Simulation summary

At the r²SCAN+rVV10 level, AgCsTe$_3$U (No. 63) shows an incompressibility of 25 GPa.
At the r²SCAN+U level, BaCo$_2$O$_7$Sn$_2$ (No. 12) shows an incompressibility of 160 GPa.
At the r2SCAN level, AgCo$_2$Sc$_4$ (No. 166) shows an incompressibility of 77 GPa.
At the r2SCAN level, Ca$_5$Ge$_3$H (No. 140) shows an incompressibility of 46 GPa.
According to r2SCAN, BaZn$_4$Zr (No. 191) has an incompressibility of 60 GPa.
According to r²SCAN+rVV10, BaPdSiSr (No. 160) has an incompressibility of 21 GPa.
According to r2SCAN, ordered Mg$_{0.4}$Zn$_{0.6}$Se$_{0.2}$S$_{0.8}$ (No. 119) has an incompressibility of 68 GPa.
At the r2SCAN level, InIrY$_4$ (No. 216) shows an incompressibility of 68 GPa.
According to r2SCAN, Ir$_9$Sc$_2$Ta (No. 123) has an incompressibility of 288 GPa.
According to r2SCAN, GaIn$_5$Mg (No. 123) has an incompressibility of 43 GPa.
According to r2SCAN, Gd$_3$OZr (No. 221) has an incompressibility of 64 GPa.
At the r2SCAN level, LaP$_6$Si$_2$ (No. 36) shows an incompressibility of 66 GPa.
At the r2SCAN level, Ga$_3$PdSc (No. 221) shows an incompressibility of 110 GPa.
At the r²SCAN+rVV10 level, PtS$_2$Te$_3$Y$_6$ (No. 12) shows an incompressibility of 67 GPa.
According to r2SCAN, Cu$_2$Yb (No. 194) has an incompressibility of 85 GPa.
At the r²SCAN+U level, MoO$_4$Ta (No. 109) shows an incompressibility of 241 GPa.
According to r2SCAN, P$_3$SSc$_6$Se$_2$ (No. 12) has an incompressibility of 96 GPa.
According to r2SCAN, Al$_2$Gd$_3$ (No. 136) has an incompressibility of 59 GPa.
According to r2SCAN, FeGe$_3$Mn$_2$ (No. 65) has an incompressibility of 128 GPa.
At the r2SCAN level, P$_5$TeY$_6$ (No. 12) shows an incompressibility of 86 GPa.
At the r2SCAN level, AlMn$_3$ (No. 47) shows an incompressibility of 84 GPa.
According to r2SCAN, Ba$_4$Cu$_3$Ge$_{20}$ clathrate has an incompressibility of 65 GPa.
According to r2SCAN, Pt2GaGe (P21/m) has an incompressibility of 151 GPa.
According to r2SCAN, MoNb$_3$Ta$_6$ (No. 11) has an incompressibility of 199 GPa.
At the r²SCAN+rVV10 level, Sb$_2$Sc$_3$Te (No. 194) shows an incompressibility of 72 GPa.
According to r2SCAN, Ag$_4$BaF$_{12}$ (No. 229) has an incompressibility of 79 GPa.
According to r2SCAN, ordered Pd$_3$Ga$_{0.5}$Al$_{0.5}$ (No. 65) has an incompressibility of 171 GPa.
According to r2SCAN, Ag$_6$BaIn$_4$ (No. 174) has an incompressibility of 64 GPa.
At the r2SCAN level, As$_4$Ni$_4$Sc$_3$ (No. 71) shows an incompressibility of 139 GPa.
At the r2SCAN level, FeSc$_3$Y (No. 221) shows an incompressibility of 54 GPa.
At the r2SCAN level, ordered Sr$_{0.75}$Ca$_{0.25}$ (No. 47) shows an incompressibility of 13 GPa.
According to r2SCAN, LaRu$_2$YZn (No. 44) has an incompressibility of 100 GPa.